Calculated properties

Calculations on an isolated Ge solute atom in V8N (P42/mnm) with DFT-r2SCAN (remark: it replaces V) yield a solution enthalpy at the solid solubility limit of 0.45 eV and a volume change of 0.3 Å³ per solute atom.
With DFT-r2SCAN, we obtain for a CaLaRh2N2(101) slab (P-4m2) (Rh termination above La) an electron work function of 3.0 eV.